Calculated properties

compound, symmetry, case, theory, density [g/cm3], atomization energy per atom [eV/atom]
cubic TaFeRuIn, F-43m, nonmagnetic calculation, r²SCAN+rVV10, 12.61, 5.78